Simulation summary

1. ReO<sub>2</sub>F<sub>3</sub> in P2<sub>1</sub>/c, No. 14: r2SCAN+rVV10 mean atomic volume 13.1 Å3/atom
2. Sc<sub>6</sub>Co<sub>2</sub>Ge in Immm, No. 71: DFT-r2SCAN magnetic moment 0.00 μB/atom
3. Cs3Ca2CdBr9 in P-3m1: r2SCAN+rVV10 mean atomic volume 35.1 Å3/atom
4. Sc2Zr3TaN6 in C2/m: DFT-r2SCAN ħω_p (intraband, unscreened) 5.77 eV, minimum unscreened plasma energy over polarizations 4.93 eV, lowest plasmon energy ħω_pl 2.97 eV, width Δ(ħω) of the transparency band above the plasmon 0.27 eV, plasmonic figure of merit −ε′/ε″ at 633 nm 5.1, solar absorptance of an opaque sample 18 %